DFT results

O interstitial in amorphous InGaZnO₄ (cooling rate 270 K/ps), at a site where it rests at charge 0 as a peroxide ion, with O bonded to Ga at 1.84 Å, Zn at 2.01 Å, and O bonded to In at 2.13 Å | r²SCAN (remark: a learned potential made the glass; not checked against measurements, and a related check on crystals missed; a single hole may be bound too weakly; one site in one model; a lower form of another sort isn't counted) | (0/-1) defect level below the bottom of the conduction band 0.63 eV | (-1/-2) defect level below the bottom of the conduction band 1.04 eV | acceptor ionization energy (0/-1) 0.61 eV | (-1/-2) defect level above the top of the valence band 0.20 eV